Q: What does r2SCAN+rVV10 give for Na2OsTaO6 (C2/m)?
A: The largest atomic moment is 1.21 μB, the magnetisation is 0.00 T, the size of the spin polarisation at Fermi level is 0.0 % and the lead of parallel spins over the best other order is -176.9 meV per magnetic atom.

Q: What does r2SCAN+rVV10 give for NaOH·2H2O (Pmm2)?
A: The net magnetic moment is 0.00 μB per atom.

Q: What does DFT (r2SCAN) give for tetragonal BeAlF5 (I-4)?
A: The volume is 9.8 Å³ per atom.

Q: What does DFT (r2SCAN) give for orthorhombic CaNiSi (Pnma)?
A: The density is 4.14 g/cm³, the energy above competing phases is 84 meV/atom, the cohesive energy is 4.31 eV/atom and the states at Fermi level is 0.58 per eV per atom.

Q: What does r2SCAN+U give for Rb3CoF6 (Fm-3m) (no spin)?
A: The density is 4.07 g/cm³.

Task: estimate the HSEsol result for cubic double perovskite cesium silver indium bromide.
Answer: volume 32.6 Å³ per atom

Task: estimate the DFT (r2SCAN) result for rhombohedral Ti2Ta3Al2C3 (R-3m).
Answer: formation energy -0.75 eV per atom

Q: What does DFT (r2SCAN) give for rhombohedral Ni5Al3 (R-3m)?
A: The net magnetic moment is 0.00 μB per atom.

Q: What does DFT (PBE) give for Pr3Zn11 (Immm)?
A: The formation energy is -0.18 eV per atom.

Q: What does r2SCAN+rVV10 give for BaRuP (P213)?
A: The volume is 22.7 Å³ per atom.

Q: What does an independent-particle absorption spectrum (r2SCAN, shifted to HSE06's gap) give for triclinic MoSCl (P-1) (gap: HSE06, wavelength: 589, thickness: 500)?
A: The calculated height of the onset of absorption above the band gap is 0.41 eV, the spread of the onset of absorption between polarisations is 0.49 eV, the absorption coefficient at 589 nm is 11.15 per μm, the limiting solar efficiency of a film 500 nm thick is 20.2 %, the refractive index at 589 nm is 3.67 and the birefringence at 589 nm is 1.670.

Task: estimate the DFT (r2SCAN) result for orthorhombic ReRu (Pmma).
Answer: shear modulus 212 GPa and Young's modulus 534 GPa

Task: estimate the DFT (r2SCAN) result for tetragonal HoCu2Au4 (I4/mmm).
Answer: volume 17.4 Å³ per atom

Task: estimate the DFT (r2SCAN) result for rhombohedral V5W5Ge2C8 (R3m).
Answer: formation energy -0.34 eV per atom

Q: What does PBEsol+DMFT at 600 K, paramagnetic give for Li2FeO3 (C2/m) (double counting: following, kelvin: 600)?
A: The gap of the paramagnet by DMFT is 0.9 eV, the paramagnet's largest lasting local moment along one axis by DMFT is 3.8 μB and the largest instantaneous local moment along one axis by DMFT is 3.92 μB.

Q: What does DFT (r2SCAN) give for BaB2O3F2 (Pnc2)?
A: The net magnetic moment is 0.00 μB per atom.